First-principles data

MACE-MPA-0+D3(BJ) (machine-learned potential) run on HfCu₂Se₃ (P2₁/m), neutral V_Cu (9-fold site), 24-atom simulation cell, with respect to the elemental phases finished: energy of formation = -0.27 eV
BEEF-vdW run on Ti3AgS6 (R-3), (11-20) surface, 5.8 Å film (remark: doubtful: it includes the strain energy of another functional's geometry) finished: surface energy per unit area = 0.51 J/m²
DFT (PBEsol) run on InCu₆O₈ (I4/mmm) finished: density of states within about 0.4 eV of the Fermi energy = 0.449 states/eV per atom
r2SCAN meta-GGA run on CuPdTe₄ (P2/m), neutral V_Pd, 24-atom simulation cell, with respect to the elemental phases (remark: doubtful: the cells may differ in a second way, such as a distortion that only some of them made, so their differences needn't come from the stated change) finished: energy of formation = 1.85 eV
r2SCAN+D3(BJ) run on Ta₇YSe₄ (Amm2), middle one of the dopant pairs finished: minimum distance between the two yttrium atoms = 3.389 Å
BEEF-vdW run on ordered Sr₀.₅Ca₀.₅TiO₃ (I-42m), (100) slab, film 10.8 angstroms in thickness finished: conduction band minimum below the vacuum level = 3.94 eV
PET-OMAD-S+D3(BJ) (machine-learned potential) run on Al₅Sb₃Se₃ (Pmm2) finished: GH = 19.03 GPa, Hill Young's modulus EH = 48.68 GPa, VRH Poisson's ratio = 0.279
PET-OMAD-S (machine-learned potential) run on V₄C₂PS (P-6m2) finished: formation energy from the elements = -0.84 eV atom⁻¹